Cu3Pt surface alloy on Cu(100), confined to the top layer by DFT (PBEsol) (remark: the added element's arrangement is assumed) -> work function 5.0 eV
Ni2Al3 (P-3m1), (0001) surface, outer planes as cut: Ni/Al/Al/Ni at depths of 0.0/1.0/2.4/3.5 Å, axes: 4.0 × 4.0 × 4.9 Å by rev-vdW-DF2 (remark: not checked against measurements) -> work function 4.4 eV
Ru3Mg surface alloy on Ru(0001), confined to the top layer by DFT (PBEsol) (remark: the added element's arrangement is assumed) -> work function 4.5 eV
Mo3Al (Pm-3n, No. 223), (211) slab, outer planes as cut: Al2Mo2/Mo2/Mo2/Al2Mo2 at depths of 0.0/0.5/1.5/2.0 Å by optB88-vdW//rev-vdW-DF2 (remark: not checked against measurements) -> work function 4.2 eV
CoSi2, (110) surface, fluorite structure, unreconstructed, terrace ending in a whole Si-Co-Si layer, vicinal to (111), lowest-energy edge termination in PBEsol at midway chemical potentials, whose least coordinated atom is Co with 6 neighbours, stoichiometric by DFT (PBEsol) (remark: not checked against measurements) -> work function 5.0 eV
NiAl (Pm-3m, No. 221), (6 -1 1) facet, unreconstructed, vicinal to Al-ended (100), lowest-energy edge termination in PBEsol at midway chemical potentials, whose least coordinated atom is Al with 7 neighbours, with 1 fewer Al atom per period than the crystal and its terraces would have by LDA on rescaled PBEsol geometries (remark: not checked against measurements) -> work function 4.3 eV
PdAl (P213, No. 198), (100) slab, outer planes as cut: AlPd/AlPd/Al/Pd at depths of 0.0/1.5/2.4/2.5 Å by optB88-vdW//rev-vdW-DF2 (remark: not checked against measurements) -> work function 4.7 eV
W (Im-3m, No. 229), (7 7 -2) facet, unreconstructed (110) vicinal by RPBE on rescaled PBEsol geometries (remark: not checked against measurements) -> work function 4.4 eV
ZrC (Fm-3m, No. 225), (100) slab, slab thickness 16.5 Å, 1×1 surface unit cell, geometry optimized, interplanar distance at the cut 2.36 Å, mixed Zr/C termination on both faces by DFT (r2SCAN) -> work function 4.1 eV; vs measured: ZrC (Fm-3m): work function = 3.8 eV
Al3Sc, (112) slab, L12 structure, unreconstructed, vicinal to (111), second lowest-energy edge termination in PBEsol at midway chemical potentials, whose least coordinated atom is Al with 7 neighbours, with 0.33 fewer Sc atoms per period than the crystal and its terraces would have by DFT (PBEsol) (remark: not checked against measurements) -> work function 4.1 eV
(110)-oriented Pd by r2SCAN+rVV10 (remark: the slab's magnetism may be an artefact) -> work function 4.8 eV
Rh2Si (Pnma), (012) surface, outer planes as cut: Rh/Rh/Rh/Rh at depths of 0.0/0.1/0.7/0.8 Å, axes: 5.5 × 3.9 × 7.4 Å by rev-vdW-DF2 (remark: not checked against measurements) -> work function 4.9 eV
VSi2 (P6222, No. 180), (10-13) slab, outer planes as cut: Si/V2/Si/Si2 at depths of 0.0/0.3/0.7/1.0 Å by r2SCAN+rVV10//rev-vdW-DF2 (remark: not checked against measurements) -> work function 4.2 eV; vs measured: VSi2 (P6222): work function = 3.2 eV (298 K)
NiSi (Pnma, No. 62), (102) slab, outer planes as cut: Si/Si/Ni/Si at depths of 0.0/0.1/0.3/0.4 Å, axes: 5.2 × 3.4 × 5.6 Å by RPBE//rev-vdW-DF2 (remark: not checked against measurements) -> work function 4.6 eV; vs measured: NiSi (Pnma): work function = 4.82 eV
HfSi (Pnma, No. 62), (111) slab, outer planes as cut: Hf/Si/Hf/Hf at depths of 0.0/0.1/0.4/0.7 Å, axes: 6.9 × 3.8 × 5.2 Å by rev-vdW-DF2 (remark: not checked against measurements) -> work function 4.2 eV
Mo (Im-3m, No. 229), (12 5 5) facet, unreconstructed (211) vicinal by r2SCAN+rVV10 on rescaled PBEsol geometries (remark: not checked against measurements) -> work function 4.1 eV